We ran r2SCAN+rVV10 on a free-standing (100) film of 6 cation layers cut from monoclinic (P21/c) HfO2 (with 2 HF taken up on each face per 27 Å² cell) (remark: not checked against measurements; sensitive to the arrangement of H; the k-mesh can miss a band edge) and found that its E$_{ea}$ relative to the bulk conduction-band edge (mean of both sides) is 3.41 eV.
We ran r2SCAN+rVV10 on a free-standing (001) slab of tetragonal (P42/nmc) Hf$_{0.5}$Zr$_{0.5}$O$_2$ with 6 cation layers (Miller indices referred to a 3.6 × 3.6 × 5.2 Å cell, alternating Hf and Zr planes, 2×1 supercell, clean surfaces) (remark: not checked against measurements; it may have no barrier to the lower form; only metastable; the k-mesh can miss a band edge) and found that its E$_{ea}$ relative to the bulk conduction-band edge (mean of both sides) is 3.41 eV.